compound & space group & theory & result \\
\hline
C$_{2}$H$_{18}$CoN$_{2}$O$_{12}$S$_{2}$ & #2 & hybrid DFT (HSE06) & calculated minimum direct energy gap 5.06 eV \\
Zr$_{5}$InSb$_{3}$ & #193 & DFT (r2SCAN) & calculated VBM–CBM gap 0.00 eV \\